DFT results

According to r²SCAN, an Au₈Al(100) slab (C2/m) (8.8 Å slab) (remark: doubtful) has an electronic density of states near the Fermi level (within about 0.2 eV) of 0.306 states/eV per atom.

At the GGA-PBEsol level, a Rh₄NiIn₅(110) slab (P4/mmm) (4.4 Å slab) shows an electronic density of states near the Fermi level (within about 0.2 eV) of 0.669 states/eV per atom.